Q: What does PBEsol+DMFT give for the (110) surface of HfMnIrRh [F-43m] (4.4 Å film)?
A: The largest persistent d-electron local moment in the paramagnet is 3.969 μ_B and the maximum instantaneous local moment of a d shell is 4.070 μ_B.

Q: What does PBEsol+DMFT give for Ta2CrS6 [C2/m]?
A: The largest persistent d-electron local moment in the paramagnet is 2.704 μ_B and the maximum instantaneous local moment of a d shell is 3.033 μ_B.

Task: estimate the PBEsol+DMFT result for the Ta_Nb defect in 3R-niobium diselenide (25% Ta-doped).
Answer: largest persistent d-electron local moment in the paramagnet 0.250 μ_B and maximum instantaneous local moment of a d shell 1.706 μ_B

Task: estimate the PBEsol+DMFT result for CrCuAl2 [P4/mmm].
Answer: largest persistent d-electron local moment in the paramagnet 1.764 μ_B and maximum instantaneous local moment of a d shell 2.555 μ_B

Q: What does PBEsol+DMFT give for TiCo [Pm-3m]?
A: The largest persistent d-electron local moment in the paramagnet is 0.431 μ_B and the maximum instantaneous local moment of a d shell is 1.626 μ_B.

Q: What does PBEsol+DMFT give for a (110) surface slab of Zr3Ti2Zn (approximately 9 Å thick, with Hf on the outermost Ti sites)?
A: The largest persistent d-electron local moment in the paramagnet is 0.155 μ_B, the maximum instantaneous local moment of a d shell is 1.622 μ_B and the quasiparticle mass renormalization is 1.033.

Task: estimate the PBEsol+DMFT result for the Ir_Co defect (next to 9 Co and 3 Ni) in Co4Pd2Ni [R3m] (25% Ir-doped).
Answer: largest persistent d-electron local moment in the paramagnet 1.621 μ_B and maximum instantaneous local moment of a d shell 1.890 μ_B

Q: What does PBEsol+DMFT give for Fe2GaAl [Pm-3m]?
A: The largest persistent d-electron local moment in the paramagnet is 0.830 μ_B and the maximum instantaneous local moment of a d shell is 1.874 μ_B.

Q: What does PBEsol+DMFT give for MoCS [Cmc21]?
A: The largest persistent d-electron local moment in the paramagnet is 0.066 μ_B, the maximum instantaneous local moment of a d shell is 1.733 μ_B and the quasiparticle mass renormalization is 1.098.

Q: What does PBEsol+DMFT give for the Ru_Ir defect in IrGaAl4 [Fddd] (substituted fraction x = 1/4)?
A: The largest persistent d-electron local moment in the paramagnet is 0.064 μ_B and the maximum instantaneous local moment of a d shell is 1.318 μ_B.

Task: estimate the PBEsol+DMFT result for Co2PtNi2Al5 [P4/mmm].
Answer: largest persistent d-electron local moment in the paramagnet 0.156 μ_B, maximum instantaneous local moment of a d shell 1.321 μ_B and quasiparticle mass renormalization 1.236

Task: estimate the PBEsol+DMFT result for a neutral Cu-on-Ca antisite in Ca2CoCuN2 [Pmmm] (24-atom cell).
Answer: largest persistent d-electron local moment in the paramagnet 1.810 μ_B and maximum instantaneous local moment of a d shell 2.056 μ_B